Calculated properties

ωB97M-V/SMD//B3LYP-D4 with 12 explicit outer waters run on the aqueous equilibrium [Sn(OH)4(H2O)2] + HSO4⁻ + H⁺ ⇌ [Sn(SO4)(OH)2(H2O)3] + H2O, ligand, in any protonation state: sulfate (remark: not checked against measurements, and ωB97M-V/SMD's mean absolute error on binding constants is 1.8 log units) finished: decadic logarithm of Keq at 25 °C = 4.8, standard Gibbs free energy change for the reaction at 25 °C = -27.4 kJ/mol
RPBE at r2SCAN's lattice run on α-Al2O3 (R-3c), vacancy of Al next to interstitial H, charge -2, C1 symmetry finished: bond length r(H–O) in the defect centre = 0.993 Å, H···A distance (A = nearest acceptor faced by the defect H, here O) = 2.09 Å
r2SCAN+rVV10 run on hydroxylated monoclinic HfO2(-111), with 2.3 terminal OH and 2.3 bridging OH per nm², Hf atom (in C3H8HfN; bonded to N, and to 3 O of the surface) of the adsorbed product of the step O-H* + (O)2Hf(NEtMe)2* → (O)3Hf(NEtMe)* + HNEtMe (earlier: Hf(NEtMe)4 binds at O-H and loses NEtMe as HNEtMe, then the grafted group loses NEtMe as HNEtMe to another O-H), coverage 0.76 per nm² (remark: the product may have lower forms) finished: bond distance R(Hf–N) = 2.04 Å, shortest adsorbate–surface Hf–O distance = 1.89 Å, longest Hf–O(surf) bond length = 2.04 Å, z − z(top heavy atom of the adsorbate-free surface) = 0.5 Å
r2SCAN+rVV10 run on a free-standing (0001) film of 10 cation layers cut from layered hexagonal (P63/mmc) GaN, indexed on a 3.3 × 3.3 × 4.7 Å cell, bare (remark: not checked against measurements; the k-mesh can miss a band edge) finished: two-surface average ionization energy (IE) = 5.29 eV, mean electron affinity of the two faces = 3.22 eV, theoretical energy band gap (counting any surface states) = 2.07 eV
r2SCAN on r2SCAN+rVV10 geometries run on 2H-MoSe2 (P63/mmc) with V on 3.12% of the Mo sites (5.0×10²⁰ cm⁻³), bulk layered crystal, periodic array of neutral dopants, at the undoped r2SCAN+rVV10 lattice, no spin-orbit coupling (remark: the same calculation in HSE06 missed its lab check) finished: theoretical Eg(doped) − Eg(undoped), taken between host-like band edges = -0.033 eV
ωB97M-V without VV10//ωB97X-D3(BJ) run on gaseous GeH2(OH2), name: aquadihydridogermanium finished: permanent dipole moment = 3.39 D
ωB97M-V//ωB97X-D3(BJ) run on gas-phase dissociative ionization e⁻ + Se(SiMe3)Cl → Se(SiMe3)⁺ + Cl + 2 e⁻ (remark: not checked against measurements) finished: reaction threshold energy from thermochemistry at 0 K = 11.05 eV
RPBE ΔSCF on r2SCAN+rVV10 geometries run on bare Ru(0001) slab, Si atom (in C3H9Si; bonded to 3 C, and to Ru of the surface) of the adsorbed product of the step SiMe3(NMe2) → SiMe3* + NMe2*, 0.99 nm⁻² coverage (remark: not checked against measurements; the product may have lower forms) finished: core-level Si 2p3/2 binding-energy shift (relative to Si bonded to N and 3 C in gaseous SiMe3(NMe2), after adding the adsorbate-free surface's work function) = -1.84 eV